First-principles data

* Y₃PdAl₅ in P31m, no. 157, neutral Al vacancy (6-fold site), 27-atom cell: r²SCAN average outward relaxation of the first-neighbor shell around the defect 0.039 Å, largest displacement magnitude among host-lattice atoms 0.145 Å
* ScMnPt2 in P4/mmm, neutral Mn-on-Sc antisite, 32-atom cell: r²SCAN average outward relaxation of the first-neighbor shell around the defect -0.021 Å, largest displacement magnitude among host-lattice atoms 0.037 Å